1. TaAl3 in I4/mmm, D022 structure, in hydrostatic tension: RPBE σ_hyd (tensile, mean linear strain 0.8%) 2.90 GPa, σ_hyd (tensile, mean linear strain 2%) 6.70 GPa, σ_hyd (tensile, mean linear strain 4%) 11.7 GPa, σ_hyd (tensile, mean linear strain 6%) 15.4 GPa, σ_hyd (tensile, mean linear strain 8%) 18.1 GPa, σ_hyd (tensile, mean linear strain 10%) 19.8 GPa